DFT results

Formula; Case; Functional; Remark; Energy of mixing from YCBr and YCI as such sheets [meV/atom]
ordered YCI0.25Br0.75; 2D sheet; DFT (PBEsol); doubtful: it includes the strain energy of another functional's geometry; 1.061